Simulation summary

r2SCAN+rVV10 with HSE06 band edges gives Fd-3m ZnGa2O4(100) on Fd-3m CoCr2O4(100) a valence offset (film less substrate) of -1.56 eV and a conduction offset (film less substrate) of -0.992 eV.

r2SCAN+rVV10 with HSE06 band edges predicts that Pm-3m SrZrO3(110) on I-42d CuInSe2(101), fit 2 has a valence offset (film less substrate) of -2.97 eV and a conduction offset (film less substrate) of 1.14 eV.

r2SCAN+rVV10 with HSE06 band edges gives a film of LiBr(110) on BaSrTi₂O₆(100) [perovskite (110)], coincidence cell 3 a valence offset (film less substrate) of -0.583 eV and a conduction offset (film less substrate) of 2.25 eV.

r2SCAN+rVV10 with HSE06 band edges predicts that a film of RbMnF₃(110) on As₂Se₃(010) has a valence offset (film less substrate) of -0.918 eV and a conduction offset (film less substrate) of 2.60 eV.

r2SCAN+rVV10 with HSE06 band edges gives a film of LaOF(001) on SrTiO₃(100) a valence offset (film less substrate) of 0.635 eV and a conduction offset (film less substrate) of 3.69 eV.

r2SCAN+rVV10 with HSE06 band edges gives a film of Cs₂O(0001) on BeSe(110) a valence offset (film less substrate) of 2.48 eV and a conduction offset (film less substrate) of 1.42 eV.

r2SCAN+rVV10 with HSE06 band edges predicts that C2/c BiVO4(010) on P21/c TaON(100) has a valence offset (film less substrate) of -0.545 eV and a conduction offset (film less substrate) of -0.484 eV.

r2SCAN+rVV10 with HSE06 band edges predicts that I41/a SrWO4(112) on P63mc CdSe(11-20) has a valence offset (film less substrate) of -2.34 eV and a conduction offset (film less substrate) of 2.15 eV.

r2SCAN+rVV10 with HSE06 band edges gives a film of BaSe(100) on Ba₂ZnAs₂(010) a valence offset (film less substrate) of -1.63 eV and a conduction offset (film less substrate) of -0.0763 eV.

r2SCAN+rVV10 with HSE06 band edges predicts that P3121 GeO2(10-10) on Pnma YScO3(110) has a valence offset (film less substrate) of -0.879 eV and a conduction offset (film less substrate) of -1.75 eV.

r2SCAN+rVV10 with HSE06 band edges predicts that Fm-3m Na2S(111) on P-3m1 BaMg2As2(0001) has a valence offset (film less substrate) of -1.88 eV and a conduction offset (film less substrate) of 0.136 eV.

r2SCAN+rVV10 with HSE06 band edges predicts that a film of Sr₃GeO(100) on LaOF(100) has a valence offset (film less substrate) of 4.80 eV and a conduction offset (film less substrate) of -0.937 eV.

r2SCAN+rVV10 with HSE06 band edges gives a film of BeO(0001)A on ZnO(101̄0) a valence offset (film less substrate) of -0.983 eV and a conduction offset (film less substrate) of 6.09 eV.

r2SCAN+rVV10 with HSE06 band edges gives a film of La₂Zr₂O₇(110) on PbTi₃O₇(100) a valence offset (film less substrate) of -1.19 eV and a conduction offset (film less substrate) of 1.07 eV.

r2SCAN+rVV10 with HSE06 band edges gives a film of CsCl(100) on CrSBr(001) a valence offset (film less substrate) of 0.769 eV and a conduction offset (film less substrate) of 5.62 eV.

r2SCAN+rVV10 with HSE06 band edges gives a film of CaSe(100) on cubic GeTe(100) a valence offset (film less substrate) of -1.62 eV and a conduction offset (film less substrate) of 0.949 eV.

r2SCAN+rVV10 with HSE06 band edges predicts that P63mc BeO(11-20) on Fm-3m BaF2(110) has a valence offset (film less substrate) of 1.31 eV and a conduction offset (film less substrate) of 2.07 eV.

r2SCAN+rVV10 with HSE06 band edges gives a film of YVO₄(100) on KHoS₂(0001) (remark: 4f levels left out) a valence offset (film less substrate) of -3.87 eV and a conduction offset (film less substrate) of -2.59 eV.

r2SCAN+rVV10 with HSE06 band edges predicts that Fm-3m NaBr(110) on Fm-3m K2Te(110), fit 2 has a valence offset (film less substrate) of -2.61 eV and a conduction offset (film less substrate) of -0.0521 eV.

r2SCAN+rVV10 with HSE06 band edges gives a film of LiBr(100) on Sc₂S₃(001) a valence offset (film less substrate) of -1.42 eV and a conduction offset (film less substrate) of 2.78 eV.

r2SCAN+rVV10 with HSE06 band edges predicts that Fm-3m NaCl(100) on P4/nmm PrOI(001) (remark: 4f levels left out) has a valence offset (film less substrate) of -0.697 eV and a conduction offset (film less substrate) of 1.67 eV.

r2SCAN+rVV10 with HSE06 band edges predicts that a film of NaI(100) on KHgF₃(100) has a valence offset (film less substrate) of 1.14 eV and a conduction offset (film less substrate) of 3.44 eV.

r2SCAN+rVV10 with HSE06 band edges predicts that P63/mmc MoS2(0001) on P-62m CaP(10-10) has a valence offset (film less substrate) of -0.746 eV and a conduction offset (film less substrate) of -0.326 eV.

r2SCAN+rVV10 with HSE06 band edges gives a film of CaF₂(110) on BiOCl(001), coincidence cell 2 a valence offset (film less substrate) of -0.734 eV and a conduction offset (film less substrate) of 5.40 eV.